DFT results

Within r²SCAN, L12 Ir$_3$Ti in Pm-3m is found to have a ΔH$_f$ of -0.79 eV atom⁻¹.
Mg$_2$O$_3$Zn in P-3m1 (temperature: 300, mass of: Zn, mass: 24.3) was studied in Boltzmann equation in the hybrid HSE06, with Zn's mass set to 24.3, where its HSE06 Boltzmann-transport mean phonon thermal conductivity at room temperature with mass substitution on one element equals 23.42 W/m-K, its lattice thermal conductivity along the most conductive direction at room temperature from the Boltzmann transport equation (HSE06, atomic mass of one element changed) equals 24.69 W/m-K, its lowest directional κ$_L$ at room temperature from the HSE06 phonon Boltzmann transport equation with one element's mass modified equals 20.86 W/m-K, its κ$_L$,max/κ$_L$,min at room temperature (HSE06 phonon BTE, mass of one element altered) equals 1.18, its HSE06-BTE mean phonon thermal conductivity κ$_{ph}$ at room temperature with no isotope disorder and the mass of one element substituted equals 24.65 W/m-K and its mean relative phonon linewidth at room temperature (BTE, HSE06, one element's mass changed) equals 1.40 %.
Mn2Ge in Fmmm (double counting: fixed, bands: r2scan, kelvin: 600, wavelength: 5000) was studied in r²SCAN+DMFT at 600 K with a fixed double counting, paramagnetic, from the conductivity under 0.5 eV, where its ħω_p (DMFT, σ(ω) integrated from 0 to 0.5 eV) equals 3.72 eV.
F$_7$YZr in P2$_1$ was studied in r²SCAN, where its electronic part of the relative permittivity at the r²SCAN level equals 2.22.
Nb3Ru5B2 in P4/mbm was studied in r²SCAN, where its lowest principal value of ρ$_e$-ph at room temperature from r2SCAN with any correction for spin-orbit interaction equals 64.23 μΩ·cm.
Within r²SCAN, Rb2Mg5Ga3 in I4/mmm is found to have a spectral width of the hyperbolic region of 0.14 eV, a C* value in CIELAB colour space of 4, a CIELAB lightness of 81, an a* of -4, a CIE b* of 0.0 and a minimum plasma frequency over polarization directions of 1.50 eV.
tetrapotassium diphosphate in P6$_3$/mmc was studied in DD-r²SCANH, where its calculated bandgap energy equals 8.22 eV.
AlCa$_3$Ni$_3$ in Cmcm was studied in r²SCAN, where its ρ(300 K) for 8 nm × 8 nm wire (r2SCAN, SOC-corrected where applicable) equals 21.0 μΩ·cm, its Drude relaxation time at room temperature (r2SCAN, with any spin-orbit correction) equals 21.4 fs, its phonon contribution to the electrical resistivity at 77 K (Ziman formula) equals 3.36 μΩ·cm, its ω$_p$ (r2SCAN + SOC correction, if any) equals 3.29 eV, its phonon-limited TCR at room temperature (r2SCAN, including any SOC correction) equals 0.362 % per K and its resistivity anisotropy ρ$_{max}$/ρ$_{min}$ (r2SCAN, with any spin-orbit correction) equals 4.23.